[r²SCAN] trigonal GaB2P3 (#156), neutral vacancy on the P sublattice (site 5 of 6), supercell of 48 atoms (remark: doubtful: the result may have an error that comes from the set-up or the analysis): average displacement of first-nearest-neighbor atoms away from the defect site = 0.827 Å
[PBEsol] trigonal Mo2FeCsO8 (#164), neutral vacancy on the Mo sublattice, supercell of 36 atoms (remark: not the ground state): average displacement of first-nearest-neighbor atoms away from the defect site = -0.525 Å, maximum change in position of a host atom = 2.064 Å
[r²SCAN] Al6PAs3Sb2 (Pm), neutral Sb vacancy (site 2 of 2), 24-atom cell: average displacement of first-nearest-neighbor atoms away from the defect site = -0.205 Å, maximum change in position of a host atom = 0.440 Å
[r²SCAN] Ti4Al5 (I4/mmm), neutral Ti-on-Al antisite (next to 8 Al and 4 Ti), 27-atom cell: average displacement of first-nearest-neighbor atoms away from the defect site = -0.013 Å, maximum change in position of a host atom = 0.027 Å
[HSE06] monoclinic HfSc2SiO7 (#8), neutral vacancy on the O sublattice (site 2 of 5), supercell of 44 atoms: average displacement of first-nearest-neighbor atoms away from the defect site = -0.020 Å, maximum change in position of a host atom = 0.119 Å
[PBEsol] Sn3Ge3Si8 (P1), neutral Ge-on-Si antisite (site 2 of 8), 42-atom cell: average displacement of first-nearest-neighbor atoms away from the defect site = 0.038 Å, maximum change in position of a host atom = 0.039 Å
[HSE06] monoclinic Ga2HgSe2Te2 (#5), neutral vacancy on the Se sublattice, supercell of 35 atoms: average displacement of first-nearest-neighbor atoms away from the defect site = -0.128 Å, maximum change in position of a host atom = 0.696 Å
[r²SCAN] GaBAs2 (P3m1), neutral Ga vacancy (site 1 of 3), 48-atom cell: average displacement of first-nearest-neighbor atoms away from the defect site = -0.238 Å, maximum change in position of a host atom = 0.304 Å